Calculated properties

1. otherwise bare Si$_{0.5}$Ge$_{0.5}$(001)-2×1 surface, biaxially strained by −2.0% to match the in-plane lattice of Si, reaction GeH2* → GeH* + H* (decomposition of an adsorbed fragment; the group's H moves to a surface Ge atom that is bonded to its site) bridging neighbouring atoms of two dimers in one row (Si and Si), surface cell area 2.36 nm²: transition-state theory on rev-vdW-DF2//r²SCAN+rVV10 (remark: r2SCAN+rVV10 missed its lab check on barriers; a state with two lone dangling bonds may have a lower, spin-polarized form; one random arrangement of the alloy) decadic logarithm of the kinetic constant for passing over the barrier, k in s⁻¹, at 400 °C 7.6, decadic logarithm of the kinetic constant for passing over the barrier, k in s⁻¹, at 600 °C 8.8, decadic logarithm of the kinetic constant for passing over the barrier, k in s⁻¹, at 800 °C 9.6, decadic logarithm of the kinetic constant for passing over the barrier, k in s⁻¹, at 1000 °C 10.2
2. Ru(0001)-(2×2) with 0.25 ML of O in hcp sites, Cl atom (in Cl3MoO; bonded to Mo) of reacted MoOCl4 (split into Cl3MoO (on O and Ru) and Cl (on Ru)), adsorbed at a surface density of 0.99 × 10¹⁴ per cm²: r²SCAN ΔSCF on r²SCAN+rVV10 geometries (remark: its lab check passed, but had no case like this; other products may be lower) Cl 2p3/2 core-level binding energy relative to E$_{F}$ (calibrated against one experimental peak) 197.41 eV
3. Al [Fm$\bar{3}$m], Mn_Al-O_i pair, 108-atom host supercell, defects separated by 2.06 Å, no host atom adjacent to both, 3 aluminum atoms next to the oxygen: PBEsol on rescaled r²SCAN geometries (remark: not checked against measurements; takes r2SCAN's k-mesh correction, which is too large for this functional) binding energy (positive for attraction) -0.391 eV
4. SiO$_{2}$/Si(001), Si dangling bond (backed by three Si, a model of the Pb1 centre) near the interface, 0.6 Å into the Si from interface 2, total charge 0, reaction: Si-H + H2O → Si-OH + H2: HISS (remark: one path at one site in one model; not checked against measurements) energy of the reaction's starting structure, taking the isolated uncharged passivated site plus H$_{2}$O in vacuum as zero 0.12 eV, transition-state energy relative to the isolated neutral passivated site and gas-phase H$_{2}$O 1.76 eV